Calculated properties

GGA-PBEsol run on Cs2PdF6 [P-3m1, trigonal], at 10 gigapascals finished: calculated band gap Eg = 2.24 eV
SevenNet-l3i5 (machine-learned potential) run on Zr2Fe2Al [Immm, orthorhombic], uniaxial strain ε = +3% along [100] finished: volume = 16.5 Å³/atom